First-principles data

## Al₂In₃Sc₃N₈ (P2/m, monoclinic), -2% uniaxial strain along [010]
r²SCAN results
static εr: 69.1

## Ir₇Fe (Fm3̄m, cubic)
r²SCAN results
remark: not the ground state
net spin moment: 0.54 Bohr magnetons per atom

## PbSe₂ (I4/mcm, tetragonal), +1.5% uniaxial strain along [100], other dimensions held
GGA-PBEsol results
lowest zone-centre optic mode frequency (negative when imaginary): -47.26 cm^-1

## Al₃Ag (P4/nmm, tetragonal)
r²SCAN results
cell volume per atom: 16.3 A^3/atom

## ZnHgCd₂Te₄ (Cm, monoclinic)
GGA-PBEsol results
electron band mass: 0.03 m0

## InScS₂ (R3̄m, rhombohedral)
MACE-MPA-0 (machine-learned potential) results
remark: without LO-TO splitting
highest optical phonon frequency at Γ: 330 cm^-1

## Al₃Sc₂ (P4/m, tetragonal)
HSE06 results
calculated Eg: 0.00 eV

## NbFeP (F-43m)
r²SCAN results
directional harmonic mean hole mass ⟨1/mh*⟩⁻¹: 0.869 m0

## AlB2-type HfB₂, +2.25% biaxial strain in the (10-10) plane
HSE06 results
near-Fermi-level density of states (DOS, window half-width ≈ 0.2 eV): 0.089 states/eV per atom
strain energy per atom: 19.25 meV atom⁻¹
average of the two in-plane principal stresses (tension taken as positive): 13.31 GPa

## Zr₂SiAsTe₂ (P4̄m2, tetragonal)
vdW-DF-cx results
remark: doubtful: it includes the strain energy of another functional's geometry
formation enthalpy: -0.89 eV atom⁻¹

## Pb₇S₅Se₂ (R3m, rhombohedral)
r²SCAN results
calculated min. direct gap: 2.063 eV

## NiCrBaAs₂ (I4̄m2, tetragonal), at 12 GPa
PBEsol+DMFT results
maximum long-time d-shell magnetic moment in the paramagnetic phase: 1.593 Bohr magnetons
largest unscreened (instantaneous) d-shell local moment: 2.544 Bohr magnetons
QP mass enhancement: 2.779

## CuAu₂SbSe₄ (I4̄2m, tetragonal)
GGA-PBEsol results
Debye characteristic temperature from elastic data: 145.4 K

## InAu₂Hf (P4/mmm, tetragonal)
r2SCAN+SOC results
formation enthalpy: -0.39 eV atom⁻¹

## K3RbCl4 (Cmmm)
HSE06+BSE results
binding energy of the lowest zero-momentum exciton: 1.139 eV
lowest optically allowed excitonic transition energy: 5.186 eV
index of refraction n at a wavelength of 589 nm accounting for electron-hole attraction: 1.702

## In3PSb2 (Pmm2)
r²SCAN results
calculated Eg: 0.00 eV